Calculated properties

| crystal | symmetry | functional | magnetic moment per atom [Bohr magnetons per atom] |
|---|---|---|---|
| Cs₃Rb₂PuF₉ | P-3m1 | r2SCAN meta-GGA | 0.27 |
| NiZrF₆ | Fm-3m | r2SCAN+U | 0.00 |
| Ac2MnPuS6 | R-3 | r2SCAN meta-GGA | 0.90 |
| Mn₄SiO₇ | P6₃ | r2SCAN+U | 0.00 |
| Ca3ScSe4 | Cmmm | r2SCAN meta-GGA | 0.02 |
| Rb₃ZrF₈ | I-42m | r2SCAN meta-GGA | 0.08 |
| VFe₉Al₂ | P4/mmm | r2SCAN meta-GGA | 1.61 |
| MnIn₂Ti₂S₆ | C2/m | r2SCAN meta-GGA | 0.45 |